First-principles data

GaS (gallium(II) sulfide), 2D form, +1.6% uniaxial strain along a shortest lattice vector, other dimensions held | DFT-PBEsol | conduction band minimum below the vacuum level: 3.85 eV
MoS2 (molybdenum disulfide), 2D form | DFT-PBE | conduction band minimum below the vacuum level: 4.25 eV
ordered Sn0.5Ge0.5S2, 2D form, +2% uniaxial strain in its plane, at right angles to a shortest lattice vector, other dimensions held | MS2 | conduction band minimum below the vacuum level: 5.62 eV
GeSe (germanium selenide), 2D form | PBE+SOC | conduction band minimum below the vacuum level: 3.33 eV
SbVC2, 2D form | DFT-PBEsol (remark: doubtful) | conduction band minimum below the vacuum level: 5.32 eV
Bi2S3, sheet, +3% uniaxial strain along a shortest lattice vector | HSE06@PBE | conduction band minimum below the vacuum level: 5.35 eV
CaSn3O4, 2D form, +3% biaxial strain in its plane | DFT-PBE (remark: doubtful) | conduction band minimum below the vacuum level: 2.95 eV
WSe2 (tungsten diselenide), 2D form | HSE06@PBE | conduction band minimum below the vacuum level: 3.09 eV